Calculated properties

crystal  space group  case  functional  r2SCAN+G0W0 band gap [eV]  minimum direct quasiparticle gap within a single spin channel (G_0W_0, r²SCAN starting point) [eV]  splitting between majority- and minority-spin conduction band minima in r²SCAN-based G0W0 [eV]  spin splitting ΔE_VBM (G₀W₀/r²SCAN) [eV]
T′-lanthanum copper oxide  -  start: r²SCAN  G0W0@r2SCAN  1.67  2.14  0.00  0.00
MnGe₂O₆  P4₂/mnm  start: r²SCAN  G0W0@r2SCAN  3.29  3.36  0.00  0.00
vanadium(II) oxide (VO)  Pmmn  start: r²SCAN  G0W0@r2SCAN  2.40  2.51  0.00  0.00
Mg₃VO₄  P2/c  start: r²SCAN  G0W0@r2SCAN  3.43  3.43  0.00  0.00
ferric fluoride (FeF₃)  P6₃22  start: r²SCAN  G0W0@r2SCAN  5.38  5.44  0.00  0.00